Computed values

Q: What does HSE06 (partly with r2SCAN force constants) + T-matrix and Boltzmann transport give for C_P in GaP (-1 charge state, 1 × 10²⁰ defects per cm³, at 300 K within the relaxation time approximation, excluding scattering by free carriers) (remark: the same calculation in r2SCAN missed its lab check on dopants that give free carriers; the defect's scattering is probably a little low)?
A: The ν at 50% cumulative κ_L is 1.9 THz and the phonon mean free path (MFP) at which cumulative κ reaches 50% of the total is 840 nm.

Q: What does HSE06 (relaxed in HSE06) give for interstitial H in amorphous In-Ga-Zn-O with an In:Ga:Zn atomic ratio of 1:1:4 (site mean) (remark: a learned potential made the glass; not checked against measurements; some of its traps are shallow in r2SCAN, and may ionise in a larger cell)?
A: The energy difference at charge -1 (hydroxyl next to two trapped electrons minus hydride) is -0.46 eV.

Q: What does RPBE//rev-vdW-DF2 give for the elementary step SiCl2I2* → SiCl2I* + I* on the Si-terminated (011) surface of IrSi (axes b < a < c) (remark: DFT didn't follow the whole path; the reactant is unbound in this method, so this means little)?
A: The reaction barrier measured from the adsorbed reactant is 0.19 eV.

Task: estimate the r2SCAN on r2SCAN+rVV10 geometries result for a C atom (bonded to O and 3 C; C-O 1.41 Å, C-C 1.53 to 1.56 Å) of gaseous bis(1-dimethylamino-2-methyl-2-propoxo)germanium (Ge(dmamp)2) (molecule in vacuo).
Answer: Bader charge on C in the ground state 0.62 e and QTAIM charge of C in the presence of the core hole, including the hole's charge -0.48 e

Task: estimate the PBEsol + transition-state theory with r2SCAN vibrations result for the Si vacancy on the Pd/Si-terminated (10-10) surface of Fe2P-type Pd2Si (bulk-truncated surface, most stable termination) (remark: the same calculation in r2SCAN missed its lab check on pure metals' adatoms; the vibrations may not be converged with the k-points; the crystal distorts easily, so it may depend on the cell; may be far off, as the crystal is nearly unstable).
Answer: base-10 logarithm of the defect diffusion coefficient (cm²/s) parallel to [001] at 300 °C -15.2, log10 of the surface mass-transport diffusivity δD (cm³/s) at 100 °C along [001], stoichiometric crystal -38.6, log10 of the surface mass-transport diffusivity δD (cm³/s) at 300 °C along [001], stoichiometric crystal -28.8 and log10 of the surface mass-transport diffusivity δD (cm³/s) at 400 °C along [001], stoichiometric crystal -26.0

Task: estimate the DFT (r2SCAN) result for B substituting for Si at the tetragonal WSi2(110)/N-terminated TiN(111) coincidence interface (one solute atom per 0.71 nm², with TiN strained 1.2% and 0.4% to fit a 4:9 surface-cell match at 0.2° rotation) (remark: not checked against measurements; an idealized interface, with no sites tried inside the TiN).
Answer: E_seg^surf for solute left on TiN after separation (reference: substitutional site in bulk WSi2, negative if bound) 1.12 eV

Task: estimate the rev-vdW-DF2 on r2SCAN+rVV10 geometries result for one Au atom on free-standing monolayer 1H-MoSe2 with O in place of one Se of the upper face (remark: not checked against measurements).
Answer: crossing barrier from the upper face to the lower face, with the landed adatom as initial state 3.64 eV and out-of-plane diffusion barrier across the sheet from the bottom side, from the landing site 3.66 eV

Q: What does DFT (r2SCAN) give for the asymmetric 40.5° grain boundary (5 -14 3)/(-5 -13 6) (Σ23) in CsCl-type RhAl?
A: The interface excess volume per area is 0.48 Å, the min. Al-Al interatomic distance, d_min is 2.57 Å, the nearest-neighbor Al-Rh distance (shortest) is 2.41 Å and the min. Rh-Rh interatomic distance, d_min is 2.54 Å.

Q: What does HSE06 ΔSCF on r2SCAN geometries give for an O atom (of a hydroxyl; neighbours Ga at 1.93 Å (which has 4 O), Zn at 2.12 Å (4 O), Zn at 2.37 Å (3 O); H at 0.979 Å; 0.98 Å from the defect) at interstitial H (charge -1; as a hydroxyl; nearest metals Zn at 2.3 Å, Zn at 2.4 Å, Ga at 2.5 Å, Zn at 2.5 Å and Zn at 2.6 Å) in amorphous Ga-Zn oxide (Ga:Zn = 1:5) (remark: a learned potential made the glass; it may ionize in a larger cell; metals trap two of the electrons, and in HSE06 such forms are almost never as stable as charge +1; includes a lasting rearrangement of the glass; without the cell's charged background, about 0.2 eV higher per unit of positive charge)?
A: The O 1s XPS binding energy shift vs. the mean over O atoms in the defect-free film is 1.37 eV.

Q: What does r2SCAN+rVV10 give for the band of the bend of GeH bonded to two Ge and Si (mixed with the bend of GeH bonded to Ge and two Si; 2 modes per cell) on Si0.5Ge0.5(100), with OH on each dimer's Si and H on its Ge, on alternate sides of the row (1.2 nm² cell) (remark: one random arrangement of the alloy)?
A: The share of the assigned vibration in the band is 70 %.

Q: What does optB88-vdW//rev-vdW-DF2 give for SiF3CH3 adsorbed on Si-terminated tetragonal MoSi2(112) precovered with 14.5 F per nm² (1.24 nm² cell) (remark: the same calculation in rev-vdW-DF2 missed its lab check on clean surfaces; the surface itself rearranges; the layer rearranges into a lower form than its reference; an adsorbed state may be short-lived; may include a further rebuilding of the surface)?
A: The binding energy to the surface (negative if bound) is -0.60 eV and the adsorption energy difference from the bare surface (positive if weaker) is -0.22 eV.

Task: estimate the optB88-vdW//rev-vdW-DF2 result for Co(0001) with adsorbed CHCHCCHCHC (remark: the same calculation in rev-vdW-DF2 missed its lab check).
Answer: reaction energy of formation from gaseous CH4 and gaseous H2 6.60 eV